Computed values

r²SCAN+D3(BJ) run on Ga₂InSb₃As₆ (P3m1, No. 156) finished: unit-cell parameter a = 4.006 Å, cell length c = 24.73 Å, mass per unit volume = 5.163 g/cm³, average nearest-neighbor distance = 2.576 Å
r²SCAN run on coesite (SiO₂) finished: unit-cell parameter a = 7.149 Å, b lattice parameter = 12.40 Å, cell length c = 7.137 Å, mass per unit volume = 2.899 g/cm³, average nearest-neighbor distance = 1.611 Å, lattice parameter β (conventional cell) = 119.5 °; vs measured: a = 7.143, c = 12.36 Å (coesite, 296 K, monoclinic setting with gamma = 120 deg, X-ray diffraction, on the paper's own axes), density = 2.52 g/cm³ (moganite)
r²SCAN run on NbZrGe₂ (P6̄m2, No. 187), at 5 GPa finished: unit-cell parameter a = 3.929 Å, cell length c = 5.540 Å, mass per unit volume = 7.384 g/cm³, average nearest-neighbor distance = 2.638 Å, Ge-site bond length averaged over the 8 nearest neighbours = 2.687 Å
r²SCAN run on Co4CuAl5 (R-3m), +2% biaxial strain in the (0001) plane finished: unit-cell parameter a = 4.105 Å, cell length c = 24.53 Å, mass per unit volume = 6.044 g/cm³, average nearest-neighbor distance = 2.422 Å, d_min(Co–first shell) = 2.408 Å, distance from cobalt to the furthest atom in its first coordination sphere = 2.900 Å
r²SCAN run on Nb5Mn4Ru (P4/mmm) finished: unit-cell parameter a = 3.070 Å, cell length c = 15.41 Å, mass per unit volume = 8.979 g/cm³, average nearest-neighbor distance = 2.644 Å
r²SCAN run on YPdGeSi (Cmcm), +1.5% biaxial strain in the (010) plane finished: unit-cell parameter a = 4.158 Å, b lattice parameter = 17.02 Å, cell length c = 4.269 Å, mass per unit volume = 6.510 g/cm³, average nearest-neighbor distance = 2.610 Å, d_min(Si–first shell) = 2.413 Å
GGA-PBEsol run on CuC₄N₆ (P4₂/mnm, No. 136) (remark: doubtful) finished: unit-cell parameter a = 6.984 Å, Cu-site bond length averaged over the 6 nearest neighbours = 2.146 Å
r²SCAN run on Ge₅Si₅C₂ (Cm, No. 8), +2.4% uniaxial strain along [010] finished: unit-cell parameter a = 18.99 Å, b lattice parameter = 3.725 Å, cell length c = 6.397 Å, mass per unit volume = 4.091 g/cm³, average nearest-neighbor distance = 2.146 Å, d_min(Si–first shell) = 1.970 Å
r²SCAN+D3(BJ) run on CS₂ (P4₂/mnm, No. 136), at 1.5 GPa finished: unit-cell parameter a = 4.942 Å, cell length c = 5.630 Å, mass per unit volume = 1.839 g/cm³, average nearest-neighbor distance = 1.548 Å, avg. 1NN shell distance (S site) = 1.548 Å; vs measured: CS2 (Cmce) at ambient pressure: density = 1.554 g/cm³
r²SCAN run on GaYSiGe (P4/mmm, No. 123) finished: unit-cell parameter a = 4.236 Å, cell length c = 8.463 Å, mass per unit volume = 5.671 g/cm³, average nearest-neighbor distance = 2.919 Å
r²SCAN run on AlGaTe2 (P4/nmm), -0.5% biaxial strain in the (001) plane finished: unit-cell parameter a = 4.120 Å, cell length c = 11.74 Å, mass per unit volume = 5.864 g/cm³, average nearest-neighbor distance = 2.883 Å, d_min(Al–first shell) = 2.852 Å, distance from aluminum to the furthest atom in its first coordination sphere = 2.921 Å
GGA-PBEsol run on PbSnSi₄CGe₅ (R3, No. 146) finished: unit-cell parameter a = 6.714 Å, cell length c = 19.61 Å, mass per unit volume = 5.293 g/cm³, average nearest-neighbor distance = 2.257 Å